Simulation summary

Formula  Space group  Case  Theory  Remark  Result
gas-phase ligand-exchange reaction ZrF$_{4}$ + Al(CH$_{3}$)$_{3}$ → Zr(CH$_{3}$)F$_{3}$ + Al(CH$_{3}$)$_{2}$F  -  -  collision-limit rate theory on ωB97M-V//ωB97X-D3(BJ)  not checked against measurements; no saddle was found, and the real rate may be far lower; the pair may be trapped as a complex  log10 of an upper bound on the reaction probability per collision (100 °C, high-pressure limit) -1.1; log10 of an upper bound on the reaction probability per collision (200 °C, high-pressure limit) -0.7; log10 of an upper bound on the reaction probability per collision (300 °C, high-pressure limit) -0.4; log10 of an upper bound on the reaction probability per collision (400 °C, high-pressure limit) -0.3
a free-standing (-111) film of 6 cation layers cut from monoclinic (P21/c) Hf0.5Zr0.5O2  -  Hf and Zr in alternate planes, bare, doped with 1 Ge for Hf per 44 Å² cell, dopants in the middle layers  r2SCAN on r2SCAN+rVV10 geometries  not checked against measurements  solution energy (taking up rutile GeO2 and giving off monoclinic HfO2) 1.136 eV per Ge; magnitude of the change on doping in the vacuum-level step 0.03 eV
amorphous In-Ga-Zn oxide (In:Ga:Zn = 1:1:4)  -  O atom (bonded to 1 Ga and 2 Zn; 3.56 Å from the defect) at an O vacancy holding one H (charge -1; as H on metal; the missing O was bonded to 1 Ga and 2 Zn; nearest metals Ga at 1.9 Å, Zn at 2.0 Å, Zn at 2.5 Å, Zn at 3.5 Å and Zn at 3.6 Å)  DFT-r2SCAN  such values missed their lab check; a learned potential made the glass; metals trap two of the electrons, and in HSE06 such forms are almost never as stable as charge +1; includes a lasting rearrangement of the glass  quadrupole coupling C_Q of ¹⁷O 3.94 MHz; field-gradient asymmetry η 0.52
a-Al$_{2}$O$_{3}$ (7.2 OH/nm²)  -  reaction HfCpCl3 → Hf(C5H5)Cl2* + Cl* (with one of the surface's OH pulled off it and onto the Hf in the product's settled form; HfCpCl3 = trichloro(cyclopentadienyl)hafnium), lateral cell area 1.11 nm², under 10 Pa of gas  transition-state theory on HSE06-D3(BJ)//r2SCAN+rVV10  r2SCAN+rVV10 missed its lab check on sticking probabilities; includes a surface proton's move; one patch of a glass that a learned potential made; other bonds change too; the saddle may be that of another motion; the slab has a lower form  log10 of the rate constant of the reaction from the adsorbed state in s⁻¹ (250 °C) 2.6
monoclinic Hf$_{0.5}$Zr$_{0.5}$O$_{2}$, space group P21/c, with Y on 6.25% and Ta on 6.25% of cation sites  -  σ = 0, single SQS configuration, Hf$_{14}$Zr$_{14}$Y$_{2}$Ta$_{2}$O$_{64}$  DFT (LDA)  -  mean static permittivity (at fixed strain) 18.9; lowest principal static permittivity (at fixed strain) 15.3; middle principal static permittivity (at fixed strain) 19.7; highest principal static permittivity (at fixed strain) 21.6
LaRhZn  Pnma  r2SCAN-optimized geometry with lattice parameters b < a < c  r2SCAN+SOC + Boltzmann transport with a constant mean free path  not checked against measurements  transverse orbital magnetoresistance Δρ/ρ (averaged over three axes, with field times mean free path at 100 T nm) 4.8 %; transverse orbital magnetoresistance Δρ/ρ (averaged over three axes, with field times mean free path at 1000 T nm) 99 %; longitudinal orbital magnetoresistance Δρ/ρ (averaged over three axes, with field times mean free path at 100 T nm) 1.3 %; longitudinal orbital magnetoresistance Δρ/ρ (averaged over three axes, with field times mean free path at 1000 T nm) 19 %
coherent epitaxial Mo film on Ti(0001)  -  3 ML coverage  r2SCAN+rVV10  the slab's magnetism may be an artefact  work function 4.37 eV; shortest distance from the first layer to substrate Ti 2.62 Å; magnitude of the top layer's Hirshfeld spin moment per atom 0.00 μB; top layer's d-band centre relative to the Fermi level -0.16 eV
ZnInGaO$_{4}$  R3m  point defect Ti$_{i}$  DFT-r2SCAN  the spin is unsure; a lower state may be missing  unpaired electrons (charge +3) 1
zircon-type ZrSiO$_{4}$  -  point defect Gd$_{Si}$, at the chemical-potential limit giving the lowest formation energy, Δμ(Gd) = -8.08 eV, Δμ(Si) = -7.11 eV (elemental references)  r2SCAN with HSE06 band edges + a polaron self-interaction correction  not converged with the cell's size; the guest's 4f shell is frozen; not checked against measurements  formation energy with Fermi level at valence band top (charge 0) 5.66 eV
the gas-phase dissociative ionization e⁻ + Ge(CH2SiMe3)Cl3 → GeCl3 + CH2SiMe3⁺ (rearranged) + 2 e⁻  -  -  B2GP-PLYP-D3(BJ)//ωB97X-D3(BJ)  not checked against measurements  thermochemical threshold energy at 0 K 9.93 eV
amorphous Ga-Zn oxide (Ga:Zn = 1:1)  -  Zn atom (neighbours O at 1.90, 1.95, 2.02 and 2.02 Å; nearest metal Ga at 2.81 Å; 2.21 Å from the defect) at an O vacancy (charge +2; the missing O was bonded to 1 Ga and 2 Zn; nearest metals Ga at 1.8 Å, Zn at 2.1 Å, Zn at 2.2 Å, Ga at 3.2 Å and Zn at 3.5 Å)  LAK ΔSCF on r2SCAN geometries  not checked against measurements; a learned potential made the glass; without the cell's charged background, about 0.2 eV higher per unit of positive charge  core-level Zn 2p binding-energy shift (relative to its element's mean in the defect-free film) -0.01 eV
PF$_{3}$ on Ir(111) with 5.0 preadsorbed P atoms per nm²  -  in-plane cell area 1.61 nm²  rev-vdW-DF2  the surface itself rearranges; the layer rearranges into a higher form than its reference, and a lower one may exist  net Bader charge on the adsorbate 0.12 e; work function change on adsorption 0.01 eV; highest harmonic wavenumber of the adsorbate 839 cm-1
diamond (C)  -  point defect Al$_{C}$, charge 0, spin 1/2, about C3v symmetry, nucleus: C with 4 C at 1.54 Å, 2.73 Å from the atom with the most spin, mean of 3 alike  r2SCAN on HSE06 geometries  in a test radical the isotropic part was over 25% off the all-electron value  isotropic ¹³C hyperfine coupling a -3.07 MHz; axial ¹³C hyperfine coupling b (A∥ = a + 2b) 0.66 MHz
Na_i in amorphous Si$_{3}$N$_{4}$  -  defect charge +1, E$_{F}$ at mid-gap, mean over cells (lowest-energy site in each)  HSE06 on r2SCAN geometries  not checked against measurements; a learned potential made the glass; the guest binds to a flaw of the glass in some cells  solution energy (against a free Na atom) -1.99 eV
bare RuAl(110) surface  -  surface Ru atom (bonded to 6 Al and 4 Ru, and to C and O of the adsorbate; 0.2 Å above the adsorbate-free surface's top heavy atom) beside intact adsorbed CO2, surface coverage 1.00 nm⁻²  PBEsol ΔSCF on r2SCAN+rVV10 geometries  its lab check passed, but had no case like this; its calibration, in a metal, may not carry over  core-level Ru 3d5/2 binding energy (from the Fermi level, calibrated to one measured line) 279.10 eV
reaction CH3C(CH2)CH2* → tmm* + H* on Al-terminated θ-CuAl2(001)  -  tmm: trimethylenemethane  r2SCAN+rVV10//rev-vdW-DF2  not checked against measurements  reaction energy (each species adsorbed separately) -0.27 eV